First-principles data

- reaction H2* → 2 H* on Mo(110) precovered with 2.3 PhEt per nm², 1.75 nm² cell, PhEt: ethylbenzene: rev-vdW-DF2 (remark: not checked against measurements; it may split as it lands) reaction energy relative to isolated adsorbed species, without coadsorbate interactions -0.94 eV
- clean (0001) facet of Ru, reaction SiH3(NiPr2) → SiH3* + NiPr2* (SiH3(NiPr2) = (diisopropylamino)silane), 1.01 nm² periodic slab model: optB88-vdW//r2SCAN+rVV10 (remark: not checked against measurements) E(adsorbed products) − E(separated reactants) -3.14 eV
- the reaction CF2C(O)CHC(CF)O* → CC(O)CHC(CF2)O* + F* on Cu(111): optB88-vdW//rev-vdW-DF2 (remark: not checked against measurements) reaction energy relative to isolated adsorbed species, without coadsorbate interactions -0.30 eV
- amorphous SiO$_{2}$ film surface with an areal OH density of 4.1/nm², reaction O-[C8H11O2Si]* + Hf(NMe2)4 → O-Hf(NMe2)3* + [C8H11O2Si]NMe2 (Hf(NMe2)4 = tetrakis(dimethylamido)hafnium) at a full inhibitor layer of trimethoxy(phenyl)silane (bound by SiPh(OMe)3 + H* → SiC8H11O2* + CH4O; 2.1 per nm²), less one molecule per cell,, 1.45 nm² periodic slab model: r2SCAN+rVV10 (remark: not checked against measurements; one patch of a glass that a learned potential made; the reference layer relaxed to a lower form; the slab has a lower form) E(adsorbed products) − E(separated reactants) -0.42 eV, reaction energy from the separated reactants to the separated products -0.13 eV